With GFN1-xTB (tight binding), we obtain for Ga2PAs (P3m1) a C44 of 27.87 GPa, a Poisson's ratio νH in the Hill approximation of 0.271, an empirical-model Hv of 5.155 GPa, a polycrystalline longitudinal sound velocity of 4.974 km/s, a vt (polycrystal) of 2.787 km/s and a Debye characteristic temperature from elastic data of 323.9 K.
Calculations on rock-salt CdTe (Fm-3m) with PBE yield a C44 of 14.14 GPa, a Poisson's ratio νH in the Hill approximation of 0.328, a polycrystalline longitudinal sound velocity of 3.209 km/s, a vt (polycrystal) of 1.623 km/s and a Debye characteristic temperature from elastic data of 176.7 K. Experiment gives CdTe (F-43m) a longitudinal speed of sound of 3.08 km/s. Experiment gives CdTe (sphalerite, F-43m) a Debye temperature of 164 K (0 K). Experiment gives CdTe (zincblende, F-43m) a Poisson's ratio of 0.41 and a transverse speed of sound of 1.7 km/s (300 K).
With r²SCAN, we obtain for CdAg (Pm-3m) a C44 of 53.55 GPa and a Poisson's ratio νH in the Hill approximation of 0.392.
Calculations on β-PbO2 with PBE yield a C44 of 39.51 GPa and a Poisson's ratio νH in the Hill approximation of 0.331.
Calculations on Zn7Mg (P-6m2) with PET-OMat-S (machine-learned potential) yield a C44 of 28.91 GPa, a Poisson's ratio νH in the Hill approximation of 0.345, a polycrystalline longitudinal sound velocity of 3.843 km/s, a vt (polycrystal) of 1.871 km/s and a Debye characteristic temperature from elastic data of 250.2 K.
With SevenNet-l3i5 (machine-learned potential), we obtain for CeNO4 (I41/amd) a C44 of 44.96 GPa, a Poisson's ratio νH in the Hill approximation of 0.375, a polycrystalline longitudinal sound velocity of 5.245 km/s, a vt (polycrystal) of 2.345 km/s and a Debye characteristic temperature from elastic data of 344.1 K.
Calculations on ZnTa2O6 (P42/mnm) with PET-OMat-S (machine-learned potential) yield a C44 of 69.32 GPa, a Poisson's ratio νH in the Hill approximation of 0.308, a polycrystalline longitudinal sound velocity of 5.963 km/s, a vt (polycrystal) of 3.142 km/s and a Debye characteristic temperature from elastic data of 458.5 K.
Calculations on GeSi4C5 (R3m) with PET-OMat-S (machine-learned potential) yield a C44 of 148.7 GPa.
With PET-OMat-S (machine-learned potential), we obtain for WTeO6 (P4/mmm) a C44 of 76.54 GPa.
With SevenNet-0+D3(BJ) (machine-learned potential), we obtain for AsSbSe2Te (R3m) a C44 of 19.17 GPa and a Poisson's ratio νH in the Hill approximation of 0.387.
Calculations on Ni6CSi2 (P-62m) with PET-OMat-S (machine-learned potential) yield a C44 of 132.5 GPa, a Poisson's ratio νH in the Hill approximation of 0.329, a polycrystalline longitudinal sound velocity of 6.573 km/s, a vt (polycrystal) of 3.315 km/s and a Debye characteristic temperature from elastic data of 511.1 K.
Calculations on InBNP (P-6m2) with PET-OMAD-S+D3(BJ) (machine-learned potential) yield a C44 of 8.79 GPa and a Poisson's ratio νH in the Hill approximation of 0.323.